With HSE06, we obtain for Ni on Sn's site in rutile SnO2 (P42/mnm) (charge -1, spin 3/2, about D2h symmetry, nucleus: Sn with 6 O at 2.06 to 2.07 Å, 5.74 Å from the atom with the most spin, mean of 8 alike) (remark: the ground state is unsure; the isotropic part lacks core polarization) an a_iso(¹¹⁹Sn) of 1.86 MHz and an anisotropic ¹¹⁹Sn hyperfine coupling constant b (A∥ = a + 2b) of -0.15 MHz.